## AsCdGaS (R3m)
PET-MAD-S 1.6 (machine-learned potential) results
bulk modulus: 61 GPa

## Ni4MnCu3 (Fmm2)
PBEsol results
bulk modulus: 191 GPa

## As<sub>2</sub>BaSr (P-6m2)
PET-OMAD-S (machine-learned potential) results
bulk modulus: 36 GPa

## BaO<sub>6</sub>SW (P3)
PET-OMAD-S+D3(BJ) (machine-learned potential) results
bulk modulus: 50 GPa